YMnW2O8 (P1)
functional: r²SCAN+U
elastic stiffness C11: 171 GPa
elastic stiffness C12: 58.7 GPa
elastic stiffness C13: 95.0 GPa
elastic stiffness C22: 140 GPa
elastic stiffness C23: 81.0 GPa
elastic stiffness C33: 240 GPa

C6H12CoN8O8 (No. 2)
functional: r²SCAN+rVV10
elastic stiffness C24: 5.5 GPa
elastic stiffness C25: 7.6 GPa
elastic stiffness C26: -11.0 GPa
elastic stiffness C34: 11.6 GPa
elastic stiffness C35: 11.6 GPa
elastic stiffness C36: 5.4 GPa

Ga2AlAsSe3 (No. 8)
functional: r²SCAN+rVV10
elastic stiffness C11: 96.9 GPa
elastic stiffness C12: 12.9 GPa
elastic stiffness C13: 21.6 GPa
elastic stiffness C22: 112 GPa
elastic stiffness C23: 28.8 GPa
elastic stiffness C33: 89.7 GPa

MgMo2O2(PO4)2 (No. 1)
functional: r²SCAN+U
elastic stiffness C24: 19.2 GPa
elastic stiffness C25: 1.7 GPa
elastic stiffness C26: -3.4 GPa
elastic stiffness C34: -2.2 GPa
elastic stiffness C35: -20.5 GPa
elastic stiffness C36: -0.1 GPa